| Formula | Space group | Case | Method | Result | experiment |
|---|---|---|---|---|---|
| LiBaBr3 | Cmcm | - | r²SCAN | ρ 4.36 g cm⁻³; energy above the lowest-energy combination of other phases 24 meV per atom; atomisation energy per atom 3.72 eV per atom | - |
| TlScTe2 | R-3m | - | r2SCAN+rVV10 | ρ 6.73 g cm⁻³; energy above the lowest-energy combination of other phases -57 meV per atom; atomisation energy per atom 3.97 eV per atom | - |
| TbAuGe2 | Immm | - | r²SCAN | ρ 10.14 g cm⁻³; energy above the lowest-energy combination of other phases 146 meV per atom; N(EF) 0.38 per eV per atom | - |
| NiSc4BN4 | P4/nmm | - | GGA-PBE | ρ 4.61 g cm⁻³; energy above the lowest-energy combination of other phases 18 meV per atom; atomisation energy per atom 6.43 eV per atom; N(EF) 0.22 per eV per atom | - |
| SrBiO2I | Cmcm | - | r2SCAN+rVV10 | ρ 6.66 g cm⁻³; energy above the lowest-energy combination of other phases -102 meV per atom; atomisation energy per atom 4.39 eV per atom | - |
| M'-type GdTaO4 | - | - | r2SCAN+rVV10 | ρ 8.91 g cm⁻³; energy above the lowest-energy combination of other phases -69 meV per atom; atomisation energy per atom 7.57 eV per atom | - |
| Sb4Te2Se | R-3m | - | GGA-PBE | ρ 6.10 g cm⁻³; energy above the lowest-energy combination of other phases 5 meV per atom; atomisation energy per atom 2.73 eV per atom; N(EF) 0.025 per eV per atom | - |
| Li3SnP2 | P-3m1 | - | r²SCAN | ρ 3.46 g cm⁻³; atomisation energy per atom 2.89 eV per atom; N(EF) 0.29 per eV per atom | - |
| Cu2BeO3 | I-4m2 | - | r²SCAN | ρ 5.46 g cm⁻³; energy above the lowest-energy combination of other phases 27 meV per atom; atomisation energy per atom 4.82 eV per atom | - |
| FeGaGe | P4/nmm | - | r2SCAN+rVV10 | ρ 7.40 g cm⁻³; energy above the lowest-energy combination of other phases 56 meV per atom; atomisation energy per atom 4.03 eV per atom; N(EF) 0.32 per eV per atom | - |
| C14 Laves phase TiFe2 | - | no spin | r²SCAN | ρ 7.41 g cm⁻³; atomisation energy per atom 4.56 eV per atom; N(EF) 1.37 per eV per atom | - |
| DyRh4Tl3 | Im-3m | - | r²SCAN | ρ 13.77 g cm⁻³; energy above the lowest-energy combination of other phases 42 meV per atom; N(EF) 0.57 per eV per atom | - |
| Al17Mo4S32 | P-42m | - | r²SCAN | ρ 2.90 g cm⁻³; energy above the lowest-energy combination of other phases 54 meV per atom; atomisation energy per atom 4.48 eV per atom | - |
| EuLuAgTe3 | Cmcm | - | r2SCAN+rVV10 | ρ 7.77 g cm⁻³; energy above the lowest-energy combination of other phases 4 meV per atom; atomisation energy per atom 4.27 eV per atom | - |
| GdHTe | P-6m2 | - | r²SCAN | ρ 7.86 g cm⁻³; energy above the lowest-energy combination of other phases -112 meV per atom; atomisation energy per atom 4.21 eV per atom | - |
| CaBeSi | P6_3/mmc | - | r²SCAN | ρ 2.25 g cm⁻³; atomisation energy per atom 3.91 eV per atom; N(EF) 0.21 per eV per atom | - |
| TiBeC | P4/nmm | - | r²SCAN | ρ 4.42 g cm⁻³; energy above the lowest-energy combination of other phases 247 meV per atom; atomisation energy per atom 5.80 eV per atom; N(EF) 0.23 per eV per atom | - |
| LuNi | Cmcm | - | r²SCAN | ρ 10.54 g cm⁻³; atomisation energy per atom 4.94 eV per atom; N(EF) 0.633 per eV per atom | - |
| Na2CrO4 | I-42d | - | r²SCAN | ρ 2.54 g cm⁻³; energy above the lowest-energy combination of other phases 24 meV per atom; atomisation energy per atom 4.47 eV per atom | Na2CrO4 (Cmcm): cohesive energy 2950.1 kJ/mol, or 4.368 eV per atom (enthalpy of atomisation at 298 K); Na2CrO4 (orthorhombic, Cmcm): density 2.723 g/cm³ (298 K) |
| Li3NdSb2 | P-3m1 | - | GGA-PBE | ρ 5.06 g cm⁻³; energy above the lowest-energy combination of other phases -27 meV per atom; N(EF) 0.06 per eV per atom | - |
| NbAu5Ga2 | Pbam | - | r²SCAN | ρ 13.90 g cm⁻³; energy above the lowest-energy combination of other phases 77 meV per atom; atomisation energy per atom 3.75 eV per atom; N(EF) 0.46 per eV per atom | - |
| Na2ZnF4 | P2/c | - | r²SCAN | ρ 3.28 g cm⁻³; atomisation energy per atom 3.81 eV per atom | - |
| Na2Ga2As2O | R3m | - | r²SCAN | ρ 4.26 g cm⁻³; energy above the lowest-energy combination of other phases 3 meV per atom; atomisation energy per atom 3.30 eV per atom | - |
| CoMnF6 | P2/c | - | r2SCAN+U | ρ 3.89 g cm⁻³; energy above the lowest-energy combination of other phases 42 meV per atom | - |
| RbTlTe2 | I4/mcm | - | r²SCAN | ρ 5.95 g cm⁻³; energy above the lowest-energy combination of other phases 1 meV per atom; atomisation energy per atom 2.52 eV per atom | - |
| B2 LiPd | - | - | GGA-PBE | ρ 7.02 g cm⁻³; energy above the lowest-energy combination of other phases 21 meV per atom; atomisation energy per atom 3.08 eV per atom; N(EF) 0.34 per eV per atom | - |
| LiZnAl4Sb5 | I-4 | - | r²SCAN | ρ 4.41 g cm⁻³; atomisation energy per atom 3.02 eV per atom | - |
| Ni3ZnAl2 | P-3m1 | no spin | r²SCAN | ρ 7.00 g cm⁻³; atomisation energy per atom 4.30 eV per atom; N(EF) 0.47 per eV per atom | - |
| AlV2S4 | I41md | - | r²SCAN | ρ 3.37 g cm⁻³; atomisation energy per atom 4.82 eV per atom | - |
| K2MgSc2S5 | R3m | - | r2SCAN+rVV10 | ρ 2.67 g cm⁻³; energy above the lowest-energy combination of other phases 34 meV per atom; atomisation energy per atom 4.70 eV per atom | - |
| K3InBr4 | Pm-3m | - | r2SCAN+rVV10 | ρ 3.28 g cm⁻³; energy above the lowest-energy combination of other phases 15 meV per atom; atomisation energy per atom 3.07 eV per atom | - |
| Mn2Ni3Sb2 | Pn-3m | - | r²SCAN | ρ 8.23 g cm⁻³; energy above the lowest-energy combination of other phases 120 meV per atom; atomisation energy per atom 3.86 eV per atom; N(EF) 0.58 per eV per atom | - |